First-principles data

1. monoclinic Al7BN8 in Cm, No. 8, Ti(Al) center, an ordered alloy, on the 4b site with 4 N neighbours at a mean 1.90 Å: r2SCAN meta-GGA (remark: this charge state isn't settled) distance from the Ti atom to its nearest neighbour, N (charge -1) 1.98 Å, displacement of the Ti atom from the lattice site (charge -1) 0.19 Å
2. orthorhombic Si2ON2 in Cmc21, No. 36, Ti(Si) center: DD-RSH-CAM (remark: this charge state isn't settled) distance from the Ti atom to its nearest neighbour, N (charge -3) 1.99 Å, displacement of the Ti atom from the lattice site (charge -3) 0.49 Å
3. monoclinic YAl3N4 in Cm, No. 8, Ti(i) center, an ordered alloy: HSE06 hybrid DFT (remark: this charge state isn't settled) distance from the Ti atom to its nearest neighbour, N (charge +4) 1.87 Å, distance from the Ti atom to its nearest neighbour, N (charge +3) 1.90 Å, distance from the Ti atom to its nearest neighbour, N (charge +1) 2.12 Å, distance from the Ti atom to its nearest neighbour, N (charge -1) 2.10 Å, distance from the Ti atom to its nearest neighbour, N (charge -3) 2.09 Å
4. β-Si3N4 in P63/m, No. 176, Ti(Si) center: DD-RSH-CAM (remark: this charge state isn't settled) distance from the Ti atom to its nearest neighbour, N (charge -2) 1.98 Å, displacement of the Ti atom from the lattice site (charge -2) 0.29 Å, distance from the Ti atom to its nearest neighbour, N (charge -3) 1.97 Å, displacement of the Ti atom from the lattice site (charge -3) 0.36 Å
5. cubic BN in F-43m, No. 216, Ti(i) center: r2SCAN meta-GGA distance from the Ti atom to its nearest neighbour, N (charge +4) 1.74 Å, distance from the Ti atom to its nearest neighbour, N (charge +2) 1.64 Å, distance from the Ti atom to its nearest neighbour, B (charge 0) 1.88 Å, distance from the Ti atom to its nearest neighbour, B (charge -1) 1.86 Å